DFT results

At the SevenNet-l3i5 (machine-learned potential) level, Bi1 S2 Si2 V1 [P4mm, no. 99] (remark: without LO-TO splitting) shows a highest zone-center phonon of 326 cm⁻¹.
At the rVV10 level, Br3 Cl3 Ru2 [Amm2, no. 38] ((001) plane strained biaxially by +1.6%) shows a density of states within about 0.2 eV of the Fermi level of 0.777 states/eV per atom, an energy relative to the unstrained cell of 2.494 meV/atom and a mean in-plane stress, positive in tension of 0.882 GPa.
At the BLYP level, cubic SrVO3 [Pm-3m] (remark: doubtful) shows a magnetic moment of 0.1 μB per atom.
At the DFT (PBE) level, O2 W1 Zr1 [P-6, no. 174] shows a volume of 12 Å³ per atom.
According to DFT (PBEsol), Bi2 Na3 [C2/c, no. 15] (ε_[100] = -1.2%, uniaxial) (remark: doubtful) has a density of states within about 0.2 eV of the Fermi level of 0.293 states/eV per atom.
According to HSE03, Mg1 O6 Sr2 Te1 [P4/mmm, no. 123] has a computed band gap of 0.2 eV.
According to DFT (PBE), LiTe2O6 [Fd-3m] has a lowest optical phonon at the zone centre (negative if imaginary) of -180.3 cm⁻¹.
At the DFT (r2SCAN) level, Ni1 Pt1 Ru2 Si4 [Pm, no. 6] (remark: doubtful: it includes the strain energy of another functional's geometry) shows a formation energy of -0.6 eV per atom.